{"formula": "ZrRu2Sn", "sg": "Fm-3m", "case": "+1% biaxial strain in the (001) plane", "xc": "MACE-MPA-0 (machine-learned potential)", "lowest optical phonon at the zone centre (negative if imaginary) [cm⁻¹]": 188.3}